## silicon vacancy near the interface between SiO<sub>2</sub> and Si<sub>0.75</sub>Ge<sub>0.25</sub>(110) strained to the Si lattice, 6.5 Å deep in Si<sub>0.75</sub>Ge<sub>0.25</sub> from interface 2, site coordinated by 2 Ge and 2 Si
TASK results
remark: one site in one model; a nearby site is lower; a lower state of another sort isn't counted; the defect moves or rebonds away from this site; the same calculation in HSE06 missed its lab check
disproportionation energy U_eff for 2 D^q → D^(q+1) + D^(q−1), q = -2: 0.23 eV

## vacant Si site near the interface of SiO<sub>2</sub> on 4H-SiC(1-100), 0.2 Å into 4H-SiC from interface 2, site bonded to 3 C + 1 O
HISS results
remark: one site in one model; the same calculation in HSE06 missed its lab check
disproportionation energy U_eff for 2 D^q → D^(q+1) + D^(q−1), q = -3: 0.62 eV

## interstitial O near the interface of amorphous Al2O3 on amorphous SiO2, 0.7 Å into the amorphous SiO2 from interface 2, bonded to 1 Al + 1 Si at charge +1, bonded to 1 Al + 1 Si at charge -2
r2SCAN meta-GGA results
remark: one site in one model; the defect moves or rebonds away from this site; its depth differs with its charge; the same calculation in HSE06 missed its lab check
disproportionation energy U_eff for 2 D^q → D^(q+1) + D^(q−1), q = 0: 1.44 eV
disproportionation energy U_eff for 2 D^q → D^(q+1) + D^(q−1), q = -1: 0.63 eV

## N on O's site near the interface of amorphous HfO2 on amorphous InGa3Zn2O8, 0.6 Å into the amorphous InGa3Zn2O8 from interface 1, at a site bonded to 1 Ga + 1 Hf + 1 Zn
TASK results
remark: one site in one model; includes a wider rearrangement of the stack; not converged with the cell's size; an unsure charge correction; the same calculation in HSE06 missed its lab check
disproportionation energy U_eff for 2 D^q → D^(q+1) + D^(q−1), q = +4: -0.82 eV

## O interstitial near the amorphous Al<sub>2</sub>O<sub>3</sub>/amorphous In<sub>3</sub>GaZn<sub>2</sub>O<sub>8</sub> interface, 2.9 Å into amorphous Al<sub>2</sub>O<sub>3</sub> from interface 2, bonded to 2 Al + 1 In at charge +2 and to 2 Al + 1 Zn at charge -2
TASK results
remark: one site in one model; the defect moves or rebonds away from this site; its depth differs with its charge; the same calculation in HSE06 missed its lab check
disproportionation energy U_eff for 2 D^q → D^(q+1) + D^(q−1), q = 0: 0.96 eV

## N on O's site near the interface of amorphous Al2O3 on amorphous InGaZnO4, 0.6 Å into the amorphous InGaZnO4 from interface 2, at a site bonded to 1 Al + 1 Ga + 1 In
r2SCAN meta-GGA results
remark: one site in one model; not converged with the cell's size; the same calculation in HSE06 missed its lab check
disproportionation energy U_eff for 2 D^q → D^(q+1) + D^(q−1), q = 0: 0.49 eV

## interstitial H near the interface of Al2O3 on cation-terminated In0.5Ga0.5As(001), 0.6 Å into the amorphous Al2O3 from interface 1, the upper cation-terminated (001) face of In0.5Ga0.5As against Al2O3, bonded to 1 O at charge +1, bonded to 1 O at charge -1
HISS results
remark: one site in one model; includes a wider rearrangement of the stack; the H stays a proton, with its electrons on the stack's own atoms; not converged with the cell's size; the same calculation in HSE06 missed its lab check
disproportionation energy U_eff for 2 D^q → D^(q+1) + D^(q−1), q = 0: -1.10 eV

## oxygen vacancy near the interface between amorphous Al<sub>2</sub>O<sub>3</sub> and ZnO(11-20), 0.6 Å deep in ZnO from interface 2, site coordinated by 1 Al and 3 Zn
HSE06 hybrid DFT results
remark: one site in one model; this method missed its lab check
disproportionation energy U_eff for 2 D^q → D^(q+1) + D^(q−1), q = +1: -0.44 eV